{"compound": "Nb4CrSi3", "system": "(101) slab, around 9 angstroms thick, outermost niobium swapped out for vanadium", "method": "DFT (PBEsol)", "calculated Eg [eV]": 0.00}
{"compound": "TiNi2Cu", "space_group": "Pmmn", "system": "(001) surface, 4.4 Å film", "method": "MACE-MPA-0 (machine-learned potential)", "surface energy per unit area [J/m²]": 1.66}